Simulation summary

| formula | case | method | remark | solution energy (taking up rutile SnO2 and giving off monoclinic ZrO2) [eV per Sn] | abs. change in face-to-face E_vac offset (doped vs. undoped) [eV] |
|---|---|---|---|---|---|
| unsupported 6-cation-layer ZrO₂ (001) slab cleaved from the monoclinic P21/c phase | 1 Sn_Zr in a bare 2×1 cell of 54 Å², dopants in the innermost layers | r²SCAN+rVV10 | not checked against measurements | 0.350 | 0.20 |